r2SCAN+SOC predicts that the LuAg4(110) surface in I4/m, #87 (9.4 Å film) (remark: doubtful: it includes the strain energy of another functional's geometry) has a surface energy σ of 1.25 J/m^2.
r²SCAN predicts that a neutral Pd antisite on the vanadium site in VPd4Cu3 in Pmma, #51 (32-atom cell) has an electronic density of states near the Fermi level (within about 0.4 eV) of 0.578 states/eV per atom, a spin polarisation in the vicinity of the Fermi level of 32.26 %, a net μ_spin per cell of 5.39 μ_B and a maximum site-projected spin moment of 1.608 μ_B.
GGA-PBEsol gives a neutral K vacancy in KAuBr6 in P-1 (32-atom cell) (remark: doubtful: the moment doesn't fit the electron count, so bands are partly filled on this k-mesh) a net μ_spin per cell of 0.664 μ_B and a maximum site-projected spin moment of 0.048 μ_B.
r2SCAN0 gives an As-on-Te substitution (site 1 of 4) in ordered CdS0.1Se0.5Te0.4 in P1, #1 (1 in 8) a calculated occupied-unoccupied gap of 0.000 eV.
BEEF-vdW predicts that a (001)-cut slab of Mg4Y3Cu2 (about 8 Å thick (on the ordered crystal's own axes), with Sc for the outermost Y) (remark: doubtful) has an electronic density of states near the Fermi level (within about 0.2 eV) of 0.868 states/eV per atom.
HSEsol gives the Sc2InN3(010) surface in Pmmn, #59 (4.5 Å film) a calculated VBM–CBM gap of 2.34 eV.
r²SCAN predicts that CuAg3Sb4 in Cm, #8 has an electronic density of states near the Fermi level (within about 0.4 eV) of 0.412 states/eV per atom.
GGA-PBEsol predicts that neutral O at an interstitial site in CaMg3Bi3 in R-3, #148 (28-atom cell) has a maximum host-atom displacement of 2.494 angstrom.